Relaxed structures from a DFT study of one Sc atom on free-standing monolayer h-BN with a Stone-Wales defect

They can include metastable forms and reference structures, such as a clean host or a free molecule. Learned potentials proposed many of the starting structures, and made any amorphous part.

A slab (B36N36Sc, net moment 1 μB), relaxed in r2SCAN+rVV10:
73
Lattice="14.9964 0 0 -7.4982 12.9873 0 0 0 14" pbc="T T F"
N 6.781 10.311 5.997
N 4.278 10.372 6.046
B 5.531 11.028 5.976
B 7.966 11.179 5.966
B 7.239 12.639 5.999
N 5.706 12.457 6.13
B 4.32 8.948 6.231
B 6.835 8.901 6.166
N 5.58 8.221 6.251
N 8.114 8.252 6.299
N -5.728 10.515 6.329
B 3.084 11.154 6.259
B 11.986 0.285 6.388
B 9.328 9.048 6.386
N 1.824 10.466 6.419
N 3.175 12.598 6.368
B 9.413 0.338 6.541
B 5.627 6.816 6.512
B 8.147 6.819 6.469
N 3.081 8.283 6.479
B 1.834 9.027 6.531
N 9.452 1.777 6.645
N 6.895 6.107 6.556
N 9.404 6.104 6.583
B 10.631 6.859 6.634
N -4.413 8.321 6.568
N -0.69 10.505 6.644
B 0.58 11.199 6.552
B -4.519 11.269 6.619
N 0.621 12.639 6.592
B 6.856 0.373 6.73
N 12.024 1.724 6.658
B 8.187 2.505 6.722
B 10.736 2.47 6.677
N 8.179 3.947 6.706
N 10.702 3.924 6.726
B 6.921 4.676 6.723
B 9.437 4.657 6.667
B 3.125 6.877 6.747
N -1.927 8.346 6.742
N 0.585 8.336 6.72
B -3.188 9.076 6.653
B -0.675 9.061 6.702
N -3.232 10.537 6.668
B -1.956 11.231 6.699
N 6.911 1.811 6.8
B 11.939 4.663 6.825
N -3.11 6.129 6.778
N 4.385 6.149 6.75
B -1.892 6.897 6.834
N -1.942 12.674 6.774
B 4.29 0.415 6.926
B 13.275 2.448 6.931
B 5.669 2.543 6.938
N 5.668 3.986 6.904
B 0.612 6.909 6.916
N -4.55 12.733 6.882
N 0.249 0.539 7.042
N -1.793 3.933 6.99
B 4.427 4.738 6.978
N -0.637 6.19 6.99
N 1.885 6.211 7.004
B 1.769 0.638 7.114
N 4.404 1.853 7.081
B -0.601 4.752 7.133
N -0.377 1.876 7.2
B 1.929 4.804 7.243
B 3.223 2.647 7.292
N 3.19 4.077 7.252
N 1.98 1.995 7.446
B 0.743 2.72 7.403
N 0.673 4.126 7.38
Sc 6.837 11.777 8.034

A slab (B36N36Sc, net moment 1 μB), relaxed in r2SCAN+rVV10:
73
Lattice="14.9964 0 0 -7.4982 12.9873 0 0 0 14" pbc="T T F"
N 6.775 10.261 5.691
B 5.541 11.014 5.824
B 6.829 8.873 5.929
N 4.287 10.36 5.937
B 7.923 11.097 5.962
N 5.675 12.438 6.027
N 5.577 8.191 6.077
N 8.115 8.227 6.131
B 4.325 8.935 6.106
N -5.74 10.488 6.247
B 3.095 11.145 6.171
B 7.128 12.546 6.191
B 11.99 0.27 6.291
B 8.147 6.798 6.34
B 9.326 9.004 6.261
N 1.831 10.459 6.336
N 3.173 12.59 6.278
N 6.896 6.09 6.446
B 5.627 6.803 6.4
N -4.41 8.304 6.449
N 3.087 8.276 6.393
B 9.417 0.33 6.457
N 9.408 6.09 6.475
B 10.635 6.841 6.525
B 1.841 9.022 6.451
B -3.184 9.063 6.545
N -0.686 10.498 6.55
B 0.587 11.192 6.466
B -4.508 11.253 6.526
N 0.621 12.632 6.51
N 12.031 1.719 6.561
N 9.456 1.768 6.566
B 10.744 2.459 6.59
N 8.183 3.936 6.631
N 10.707 3.915 6.635
B 9.441 4.644 6.577
N -1.924 8.339 6.647
N 0.589 8.333 6.648
B -0.671 9.056 6.615
N -3.225 10.524 6.555
B -1.951 11.223 6.601
B 6.859 0.367 6.657
N 6.913 1.803 6.74
B 8.191 2.495 6.653
B 6.923 4.665 6.65
B 11.943 4.657 6.736
N -3.105 6.12 6.683
N 4.391 6.145 6.697
B -1.888 6.891 6.749
B 3.132 6.876 6.692
N -1.943 12.667 6.694
N 0.29 0.632 6.769
B 13.28 2.452 6.815
N -4.557 12.729 6.765
B 4.296 0.414 6.857
B 5.673 2.537 6.897
N -1.787 3.933 6.906
N 5.673 3.979 6.866
N -0.634 6.191 6.929
B 0.618 6.91 6.865
B 1.765 0.678 7.004
N 4.405 1.848 7.047
N -0.353 1.901 7.033
B 4.434 4.739 6.955
N 1.892 6.217 6.978
B -0.598 4.755 7.083
B 1.936 4.815 7.246
B 3.229 2.654 7.292
N 3.201 4.086 7.263
N 1.984 2.013 7.435
B 0.75 2.739 7.355
N 0.673 4.142 7.378
Sc -6.429 11.637 8.309

A slab (B36N36Sc, net moment 1 μB), relaxed in r2SCAN+rVV10:
73
Lattice="14.9964 0 0 -7.4982 12.9873 0 0 0 14" pbc="T T F"
Sc -5.963 12.968 5.545
N 6.776 10.259 6.787
B 7.948 11.077 6.823
B 5.535 11.011 6.865
N 5.66 12.437 6.904
B 7.134 12.612 6.88
B 6.828 8.872 7.049
N 4.291 10.348 7.038
B 11.983 0.257 7.197
N 5.581 8.195 7.231
N 8.112 8.215 7.181
B 4.326 8.931 7.238
B 9.327 8.992 7.235
N -5.731 10.469 7.161
B 3.088 11.13 7.202
N 3.163 12.575 7.239
B 9.408 0.314 7.403
B 8.142 6.786 7.381
N -4.411 8.284 7.425
N 1.825 10.443 7.372
N 12.026 1.707 7.461
N 9.446 1.754 7.496
B 10.738 2.443 7.514
N 6.891 6.079 7.511
N 9.403 6.073 7.473
B 5.625 6.794 7.5
B 10.632 6.822 7.507
N 3.086 8.266 7.5
B -3.189 9.041 7.524
B 1.837 9.008 7.517
N -3.24 10.507 7.532
N -0.697 10.481 7.54
B -4.524 11.223 7.471
B 0.578 11.175 7.457
N 0.61 12.616 7.463
B 6.848 0.351 7.587
B 8.182 2.478 7.598
N 8.174 3.919 7.609
N 10.701 3.897 7.582
B 9.435 4.625 7.552
N -1.929 8.319 7.641
B -0.677 9.037 7.625
B -1.962 11.206 7.56
N -1.957 12.652 7.608
B 4.285 0.402 7.749
N 0.298 0.575 7.705
N 6.9 1.786 7.673
B 13.282 2.425 7.719
B 6.916 4.648 7.663
B 11.941 4.633 7.686
N -3.108 6.099 7.652
B -1.892 6.868 7.733
N 0.583 8.316 7.688
N -4.58 12.714 7.651
B 5.66 2.517 7.847
N -1.789 3.906 7.843
N 4.384 6.128 7.763
B 3.126 6.86 7.765
N -0.346 1.866 7.935
N 5.662 3.958 7.859
N -0.64 6.165 7.92
B 0.611 6.887 7.888
B 1.738 0.633 8.005
N 4.388 1.824 7.982
B -0.604 4.725 8.05
B 4.421 4.712 7.968
N 1.882 6.191 8.011
N 3.185 4.049 8.25
B 1.922 4.782 8.246
B 3.209 2.616 8.267
B 0.739 2.696 8.325
N 0.662 4.103 8.357
N 1.97 1.963 8.455

A slab (B36N36Sc, net moment 1 μB), relaxed in r2SCAN+rVV10:
73
Lattice="14.9964 0 0 -7.4982 12.9873 0 0 0 14" pbc="T T F"
B -6.858 12.057 5.751
N 1.082 0.29 6.01
B 7.996 10.849 6.826
B 2.079 0.653 6.935
N -5.672 10.425 7.321
N -4.359 12.693 7.335
B -4.424 11.22 7.384
N 6.788 10.366 7.46
N 5.547 12.544 7.526
B 5.526 11.127 7.557
B 11.86 0.34 7.72
B 4.366 0.389 7.722
N 1.893 1.882 7.707
B 9.339 9.011 7.69
N -3.187 10.498 7.663
N -4.411 8.313 7.842
B -3.171 9.05 7.802
B 6.821 8.973 7.83
N 4.306 10.423 7.818
B -1.923 11.204 7.794
N -1.902 12.645 7.841
N 3.09 12.623 7.819
B 6.85 0.374 7.941
B 9.35 0.364 7.907
N 4.364 1.825 7.928
N 11.873 1.795 7.85
N -0.604 1.893 7.933
B 10.624 2.518 7.933
B 13.126 2.541 7.914
B 0.614 2.605 7.86
N -1.924 8.329 7.931
N 8.092 8.288 7.853
N -0.677 10.481 7.907
B 0.58 11.196 7.94
B 3.076 11.18 7.868
N 0.594 12.636 7.937
Sc 7.443 12.981 7.935
N 6.859 1.814 8.018
N 9.361 1.807 7.952
B 8.115 2.529 8.027
B 3.127 2.569 7.982
N -1.897 3.995 7.972
N 0.617 4.03 8.022
N 10.609 3.969 7.993
B -0.653 4.723 8.03
B 9.361 4.689 8.041
B 11.851 4.705 7.986
N 9.351 6.137 8.02
N -3.155 6.153 7.99
B -1.913 6.883 7.999
B 8.101 6.852 8.021
B 10.593 6.868 7.957
B -0.67 9.041 7.963
B 4.325 9.004 8.008
N 1.826 10.469 7.972
B 5.613 2.538 8.057
N 8.109 3.972 8.088
B 1.859 4.727 8.141
N -0.662 6.167 8.07
B 0.588 6.879 8.113
N 0.579 8.32 8.066
N 3.08 8.303 8.129
N 5.584 8.287 8.071
B 1.831 9.031 8.057
N 3.109 3.993 8.193
N 5.609 3.976 8.184
B 4.359 4.703 8.227
B 6.861 4.693 8.155
N 4.348 6.143 8.249
N 6.854 6.137 8.153
N 1.844 6.162 8.193
B 3.094 6.868 8.206
B 5.598 6.852 8.176

A slab (B36N36Sc, net moment 1 μB), relaxed in r2SCAN+rVV10:
73
Lattice="14.9964 0 0 -7.4982 12.9873 0 0 0 14" pbc="T T F"
N 1.085 0.307 5.804
Sc 13.981 0.761 5.787
B -6.918 12.057 5.78
B 2.018 0.604 6.88
B 8.063 10.863 6.908
N 5.481 12.523 7.026
N -0.612 2 7.263
N -4.398 12.673 7.288
B 11.839 0.317 7.418
N -5.655 10.4 7.392
N 6.808 10.361 7.394
B 5.555 11.129 7.364
B -4.427 11.205 7.412
N 11.877 1.806 7.46
N 1.896 1.907 7.496
B 4.338 0.381 7.635
B 0.63 2.623 7.568
B 13.13 2.589 7.578
B 10.619 2.525 7.7
N -3.182 10.491 7.695
N 3.089 12.626 7.708
B 6.84 0.372 7.846
B 9.347 0.365 7.789
N 4.355 1.823 7.81
N 9.362 1.81 7.772
B 3.116 2.572 7.839
B 6.829 8.988 7.824
B 9.346 9.001 7.773
N 4.336 10.444 7.761
B -1.922 11.202 7.784
B 3.092 11.182 7.809
N -1.915 12.643 7.764
N 6.855 1.813 7.897
B 5.603 2.534 7.946
B 8.11 2.53 7.892
N -1.9 3.999 7.912
N 10.61 3.966 7.863
N -4.403 8.305 7.924
N 8.095 8.288 7.908
B -3.167 9.048 7.871
N -0.67 10.482 7.915
B 0.588 11.197 7.915
N 0.593 12.638 7.86
N 0.615 4.016 7.967
N 8.107 3.97 7.98
B -0.646 4.718 8.015
B 9.358 4.687 7.968
B 11.849 4.706 7.952
N -3.152 6.148 8.037
N 9.353 6.131 8.028
B 8.1 6.851 8.038
B 10.596 6.863 8.009
N -1.917 8.327 8.002
B -0.663 9.042 8.01
B 4.342 9.022 7.994
N 1.839 10.475 7.957
N 3.108 3.992 8.101
N 5.604 3.973 8.086
B 1.858 4.721 8.114
B 6.855 4.69 8.078
N 6.852 6.133 8.122
N -0.657 6.161 8.12
B -1.908 6.88 8.065
N 0.587 8.322 8.11
N 3.093 8.314 8.136
N 5.59 8.293 8.05
B 1.842 9.036 8.074
B 4.356 4.702 8.157
N 4.35 6.144 8.22
N 1.848 6.16 8.213
B 0.594 6.879 8.159
B 3.1 6.873 8.209
B 5.599 6.857 8.152

A slab (B36N36Sc, net moment 1 μB), relaxed in r2SCAN+rVV10:
73
Lattice="14.9964 0 0 -7.4982 12.9873 0 0 0 14" pbc="T T F"
Sc 13.952 0.567 5.646
N -6.858 12.872 6.463
N -0.66 2.104 6.834
B 1.881 0.436 7.009
N 1.877 1.887 7.152
B 0.616 2.652 7.166
B 13.145 2.641 7.367
N -4.445 12.646 7.45
B 4.333 0.369 7.547
N 4.359 1.815 7.533
N 11.944 1.789 7.513
B 3.114 2.56 7.466
B 11.989 0.33 7.646
N 0.625 4.033 7.601
N 5.767 12.49 7.598
B 7.371 12.507 7.582
B 6.871 0.361 7.703
B 9.417 0.351 7.736
N 6.879 1.801 7.699
N 9.408 1.793 7.712
B 5.618 2.519 7.679
B 10.664 2.51 7.679
N -1.883 4.031 7.738
N 3.116 3.986 7.691
N -1.901 12.641 7.681
B 8.14 2.512 7.755
N 5.62 3.957 7.812
N 10.638 3.957 7.809
B -0.628 4.742 7.752
B 1.87 4.72 7.755
B 4.365 4.678 7.847
B -4.456 11.227 7.816
B -1.915 11.204 7.794
B 0.613 11.194 7.841
N 0.643 12.633 7.754
N 3.2 12.62 7.771
N 8.132 3.951 7.861
B 6.873 4.666 7.924
B 9.382 4.672 7.914
B 11.866 4.72 7.867
N 1.859 6.149 7.943
N -0.641 6.173 7.925
N -3.185 10.503 7.877
N -0.652 10.488 7.867
N 1.868 10.474 7.923
B 3.129 11.175 7.905
N 4.355 6.108 8.018
N -3.142 6.159 7.993
B 3.108 6.845 8.026
B -1.896 6.889 7.983
B 0.61 6.881 7.959
N -1.907 8.335 7.997
N 0.603 8.324 7.99
B -0.651 9.047 7.952
B 1.858 9.029 8.002
B -3.165 9.057 8.003
N 4.351 10.422 8.047
B 5.606 11.087 8.028
N 6.866 6.1 8.089
N 9.37 6.115 8.058
B 5.604 6.806 8.121
B 10.603 6.87 8.06
N -4.406 8.32 8.101
N 3.099 8.287 8.083
B 4.35 8.979 8.141
B 8.118 6.822 8.152
N 5.588 8.237 8.227
B 9.339 9.036 8.2
N -5.684 10.499 8.161
N 8.11 8.263 8.282
B 6.838 8.93 8.313
B 8.014 11.13 8.267
N 6.81 10.356 8.354

A slab (B36N36Sc, net moment 1 μB), relaxed in r2SCAN+rVV10:
73
Lattice="14.9964 0 0 -7.4982 12.9873 0 0 0 14" pbc="T T F"
Sc 6.84 11.776 5.965
N 1.972 1.993 6.551
B 0.735 2.717 6.593
N 0.665 4.124 6.609
B 3.215 2.646 6.697
N 3.183 4.076 6.727
B 1.921 4.803 6.737
N -0.385 1.874 6.801
B 1.762 0.637 6.886
N 4.397 1.852 6.909
B -0.609 4.75 6.857
N 0.243 0.538 6.964
B 5.662 2.542 7.048
N -1.801 3.932 7.006
B 4.42 4.737 6.996
N -0.645 6.189 6.997
N 1.877 6.211 6.971
B 4.283 0.415 7.069
B 13.267 2.446 7.069
N 5.661 3.985 7.074
B 0.605 6.908 7.064
N -4.557 12.733 7.118
N 6.903 1.81 7.19
B 11.932 4.662 7.17
N -3.117 6.127 7.216
N 4.378 6.15 7.219
B -1.899 6.896 7.157
B 3.118 6.878 7.224
N -1.935 8.345 7.248
N -1.949 12.673 7.221
B 6.848 0.373 7.263
N 12.016 1.724 7.341
B 8.179 2.504 7.268
B 10.728 2.469 7.319
N 8.172 3.946 7.28
N 10.694 3.922 7.269
B 6.913 4.676 7.257
B 9.429 4.655 7.322
N 0.577 8.336 7.26
B -3.196 9.075 7.341
B -0.683 9.06 7.285
N -3.239 10.536 7.329
N -0.698 10.504 7.346
B -1.964 11.23 7.295
N 9.444 1.776 7.35
N 6.887 6.107 7.421
N 9.397 6.103 7.406
B 10.624 6.858 7.358
N -4.421 8.32 7.426
B 1.826 9.027 7.448
B 0.572 11.198 7.437
B -4.527 11.269 7.38
N 0.613 12.638 7.402
B 9.405 0.338 7.454
B 5.619 6.816 7.462
B 8.14 6.818 7.515
N 3.074 8.283 7.494
B 11.978 0.284 7.61
B 9.32 9.046 7.608
N 1.817 10.465 7.566
N 3.167 12.597 7.627
N 5.572 8.22 7.726
N 8.106 8.251 7.689
B 4.312 8.947 7.747
N -5.736 10.514 7.669
B 3.076 11.152 7.729
B 6.826 8.9 7.82
N 4.27 10.37 7.94
N 5.698 12.455 7.868
N 6.773 10.309 7.996
B 5.522 11.026 8.017
B 7.958 11.177 8.035
B 7.23 12.636 8.004

A slab (B36N36Sc, net moment 1 μB), relaxed in r2SCAN+rVV10:
73
Lattice="14.9964 0 0 -7.4982 12.9873 0 0 0 14" pbc="T T F"
N 3.101 3.982 5.795
N 5.6 3.966 5.816
B 1.85 4.716 5.847
B 4.351 4.693 5.772
B 6.852 4.683 5.85
N 4.34 6.133 5.757
N 1.836 6.152 5.806
B 5.589 6.841 5.835
B 3.085 6.858 5.801
B 5.605 2.527 5.941
N 8.1 3.962 5.914
N 6.845 6.127 5.856
N -0.671 6.156 5.925
B 0.579 6.869 5.889
N 0.57 8.309 5.945
N 3.071 8.292 5.885
N 5.575 8.276 5.943
N 6.85 1.803 5.984
N 9.353 1.796 6.045
N -0.613 1.879 6.028
B 8.106 2.519 5.973
B 3.118 2.558 6.001
N -1.906 3.983 6.006
N 0.607 4.019 5.954
N 10.6 3.958 5.998
B -0.662 4.712 5.952
B 9.352 4.679 5.959
B 11.842 4.694 6.003
N -3.164 6.142 6.008
N 9.343 6.127 5.985
B 8.092 6.842 5.988
B -1.922 6.873 6.002
B 10.584 6.857 6.047
B -0.679 9.03 6.048
B 1.822 9.02 5.957
B 4.317 8.993 6.005
N 1.817 10.458 6.042
Sc 7.433 12.966 6.049
B 6.841 0.363 6.063
B 9.341 0.354 6.094
N 4.355 1.814 6.064
N 11.865 1.784 6.131
B 10.616 2.507 6.056
B 13.117 2.528 6.058
B 0.605 2.592 6.108
N -1.932 8.318 6.077
N -0.686 10.47 6.105
B 0.571 11.185 6.072
B 3.067 11.17 6.141
N 0.585 12.626 6.07
N -4.42 8.302 6.166
N 8.083 8.278 6.158
B -3.18 9.039 6.206
B 6.812 8.963 6.18
N 4.297 10.412 6.192
B -1.932 11.194 6.214
N -1.911 12.634 6.163
N 3.081 12.612 6.182
B 11.852 0.33 6.272
B 4.356 0.378 6.274
N 1.883 1.87 6.267
B 9.331 9.001 6.319
N -3.196 10.487 6.344
B 5.518 11.118 6.447
N 6.78 10.358 6.545
N 5.539 12.535 6.47
B -4.433 11.21 6.618
N -5.68 10.416 6.684
N -4.37 12.684 6.659
B 2.067 0.647 7.049
B 7.988 10.844 7.177
N 1.068 0.292 7.975
B -6.868 12.059 8.243
